compound	space group	case	theory	remark	result
a free-standing (100) film of 6 cation layers cut from polar orthorhombic (Pca21) Hf0.5Zr0.5O2	-	polar axis c, Hf and Zr in alternate planes, with 2 × (O added as a peroxide) on each face per 26 Å² cell	r2SCAN on r2SCAN+rVV10 geometries	not checked against measurements	surface energy γ (mean of both faces, relative to the crystal and free O2 at 0 K) 2.12 J m-2; formation energy relative to monoclinic P21/c bulk and gas-phase O2 at 0 K 617.1 meV per cation; parent bulk phase energy with the monoclinic (P21/c) bulk set to zero 54.6 meV per cation; peroxide formation energy per added O, referenced to the clean slab and O2 (negative = exothermic) 0.413 eV; vacuum level step across the film (positive-polarization side minus negative-polarization side) -0.15 eV
freestanding (001)-oriented HfO2 thin film 6 cation layers thick, cut from the ferroelectric orthorhombic Pca2_1 phase	-	polar axis [001], O → N on the + face and O → F on the − face, 1 each per 26 Å²	r2SCAN+rVV10	not checked against measurements	surface energy γ (mean of both faces, relative to the crystal and free HF and NH3 and H2O at 0 K) 2.66 J m-2; energy relative to the bulk monoclinic (P21/c) phase and free HF and NH3 and H2O at 0 K 770.9 meV per cation; parent bulk phase energy with the monoclinic (P21/c) bulk set to zero 44.8 meV per cation; vacuum level step across the film (positive-polarization side minus negative-polarization side) -0.35 eV
unsupported (101) slab of rutile SnO2 (space group P42/mnm) containing 6 cation layers	-	NH groups replacing surface oxygen one for one, 1 per 27 Å² on each face	PBEsol on r2SCAN+rVV10 geometries	not checked against measurements	surface energy γ (mean of both faces, relative to the crystal and free NH3 and H2O at 0 K) 1.76 J m-2; energy relative to the bulk rutile (P42/mnm) phase and free NH3 and H2O at 0 K 498.9 meV per cation; total-energy change per substitution of NH for O on the bare film, with uptake of NH3 and release of H2O (negative when energetically favoured) 0.352 eV
titanium monosilicide	Pnma, No. 62	(111)-oriented surface, outer planes as cut: Si/Ti/Si/Si at depths of 0.0/0.1/0.8/1.1 Å, axes: 6.5 × 3.6 × 5.0 Å	rev-vdW-DF2	not checked against measurements	surface energy γ (at mid-range chemical potentials) 2.41 J m-2; surface energy γ (Si-poor limit) 2.49 J m-2; surface energy γ (Si-rich limit) 2.33 J m-2
a free-standing (011) film of 8 cation layers cut from monoclinic (P21/c) ZrO2	-	with 3 HCl taken up on each face per 38 Å² cell	r2SCAN+rVV10	not checked against measurements	surface energy γ (mean of both faces, relative to the crystal and free HCl at 0 K) -0.33 J m-2; formation energy relative to monoclinic P21/c bulk and gas-phase HCl at 0 K -96.6 meV per cation; binding energy per adsorbed HCl relative to the pristine film (negative for favorable binding) -1.679 eV
Pbcn TiO2 (001) slab model (α-PbO2 prototype, 5 cation layers, no substrate)	-	Miller indices referred to a 4.5 × 5.5 × 4.9 Å cell, clean surface	one-shot HSE06 on r2SCAN+rVV10 orbitals and geometries	not checked against measurements	surface energy γ (mean of both faces) 1.20 J m-2
cubic MgO (210) slab model (rock salt, Fm-3m, 19 cation layers, no substrate)	-	unpassivated	r2SCAN+rVV10	not checked against measurements	surface energy γ (mean of both faces) 2.06 J m-2; energy relative to the bulk rock salt (Fm-3m) phase 265.3 meV per cation; absolute value of the vacuum-level discontinuity across the film 0.00 eV
isolated Al2O3(100) slab of 6 cation layers built from the θ phase (C2/m)	-	Miller indices referred to a 11.8 × 2.9 × 5.6 Å cell, clean surface	one-shot HSE06 on r2SCAN+rVV10 orbitals and geometries	not checked against measurements	surface energy γ (mean of both faces) 0.68 J m-2; energy relative to the bulk α (corundum, R-3c) phase 159.6 meV per cation; energy of the crystal that it was cut from relative to the bulk α (corundum, R-3c) phase 45.1 meV per cation
iridium monosilicide	Pnma, No. 62	(001)-oriented surface, outer planes as cut: Si/Si/Ir/Ir at depths of 0.0/0.8/1.7/2.3 Å, axes: 5.6 × 3.3 × 6.3 Å	rev-vdW-DF2	not checked against measurements	surface energy γ (at mid-range chemical potentials) 2.46 J m-2; surface energy γ (Si-poor limit) 2.79 J m-2; surface energy γ (Si-rich limit) 2.13 J m-2
molybdenum disilicide	-	crystal surface cut parallel to the (2 2 -1) plane, C11b structure, unreconstructed, vicinal to (110), lowest-energy edge termination in PBEsol at midway chemical potentials, whose least coordinated atom is Si with 5 neighbours, with 1 more Si atom per period than the crystal and its terraces would have	r2SCAN+rVV10 on rescaled PBEsol geometries	not checked against measurements	surface energy γ (chemical potentials midway between the pure elements' limits) 2.61 J m-2
(100)-oriented freestanding β-Ga2O3 (C2/m) film 6 cation layers thick	-	indexed on a 12.2 × 3.0 × 5.8 Å cell, 2×1 cell, with 1 × (3 O replaced by 2 N) on each face per 35 Å² cell	r2SCAN+rVV10	not checked against measurements	surface energy γ (mean of both faces, relative to the crystal and free NH3 and H2O at 0 K) 3.04 J m-2; energy relative to the bulk β (C2/m) phase and free NH3 and H2O at 0 K 558.5 meV per cation; reaction energy per 3 O replaced by 2 N in the bare film, consuming NH3 and releasing H2O (negative if favorable) 4.741 eV; absolute value of the vacuum-level discontinuity across the film 0.00 eV; ionization energy shift with respect to the bare film (referenced to the bulk band edge, average of both faces) 0.75 eV
tungsten disilicide	-	crystal surface cut parallel to the (4 3 -3) plane, C11b structure, unreconstructed, vicinal to (110)	RPBE on rescaled PBEsol geometries	not checked against measurements	surface energy γ 2.24 J m-2
zirconium disilicide	Cmcm, No. 63	(021)-oriented surface, outer planes as cut: Si/Si/Zr/Zr at depths of 0.0/0.4/1.0/1.3 Å, axes: 3.7 × 14.8 × 3.7 Å	RPBE//rev-vdW-DF2	not checked against measurements	surface energy γ 1.25 J m-2
(11-20) slab in vacuum with 3 cation layers cleaved from bulk wurtzite ZnO (space group P6_3mc)	-	unpassivated	LDA on r2SCAN+rVV10 geometries	not checked against measurements	surface energy γ (mean of both faces) 1.27 J m-2; total energy with respect to the bulk wurtzite structure (space group P63mc) 766.8 meV per cation; absolute value of the vacuum-level discontinuity across the film 0.00 eV
TaSi2	P6422	(10-12) surface, outer planes as cut: TaSi/Ta/TaSi/Si at depths of 0.0/0.5/0.9/1.3 Å	RPBE//rev-vdW-DF2	not checked against measurements	surface energy γ (at mid-range chemical potentials) 2.68 J m-2
zirconium trialuminide	I4/mmm, No. 139	(001)-oriented surface, outer planes as cut: Al/Zr/Al2/Zr at depths of 0.0/0.1/2.2/4.2 Å, axes: 4.0 × 4.0 × 17.3 Å	rev-vdW-DF2	not checked against measurements	surface energy γ (at mid-range chemical potentials) 1.88 J m-2; surface energy γ (Al-poor limit) 1.70 J m-2; surface energy γ (Al-rich limit) 2.06 J m-2
unsupported (100) slab of rutile GeO2 (space group P42/mnm) containing 6 cation layers	-	unpassivated	LDA on r2SCAN+rVV10 geometries	not checked against measurements	surface energy γ (mean of both faces) 1.37 J m-2; total energy minus that of the bulk rutile (P42/mnm) phase 360.8 meV per cation; absolute value of the vacuum-level discontinuity across the film 0.00 eV
nickel monosilicide	Pnma, No. 62	(111)-oriented surface, outer planes as cut: Ni/Si/Ni/Si at depths of 0.0/0.7/1.0/1.1 Å, axes: 5.2 × 3.4 × 5.6 Å	RPBE//rev-vdW-DF2	not checked against measurements	surface energy γ 1.45 J m-2
IrAl	Pm-3m	(210) surface, outer planes as cut: Al/Ir/Al/Ir at depths of 0.0/0.7/1.3/2.0 Å	rev-vdW-DF2	not checked against measurements	surface energy γ (at mid-range chemical potentials) 2.11 J m-2; surface energy γ (Al-poor limit) 2.40 J m-2; surface energy γ (Al-rich limit) 1.81 J m-2
dinickel silicide	Pnma, No. 62	(101)-oriented surface, outer planes as cut: Si/Ni/Ni/Ni at depths of 0.0/0.2/0.3/0.7 Å, axes: 5.0 × 3.7 × 7.0 Å	optB88-vdW//rev-vdW-DF2	not checked against measurements	surface energy γ (at mid-range chemical potentials) 1.95 J m-2
Al3Ta	I4/mmm	(211) surface, outer planes as cut: Al/Al/Ta/Al at depths of 0.0/0.4/0.8/1.3 Å, axes: 3.8 × 3.8 × 8.6 Å	r2SCAN+rVV10//rev-vdW-DF2	not checked against measurements	surface energy γ (at mid-range chemical potentials) 2.49 J m-2
a free-standing (11-20) film of 10 cation layers cut from wurtzite (P63mc) GaN	-	with 1 H2O taken up on each face per 29 Å² cell	LDA on r2SCAN+rVV10 geometries	the same calculation in r2SCAN+rVV10 missed its lab check	surface energy γ (mean of both faces, relative to the crystal and free H2O at 0 K) 0.72 J m-2; binding energy per adsorbed H2O relative to the pristine film (negative for favorable binding) -2.354 eV
HfSi	Pnma	(201) surface, outer planes as cut: Si/Si/HfSi/Hf at depths of 0.0/0.3/0.9/1.5 Å, axes: 6.9 × 3.8 × 5.2 Å	r2SCAN+rVV10//rev-vdW-DF2	not checked against measurements	surface energy γ (at mid-range chemical potentials) 2.52 J m-2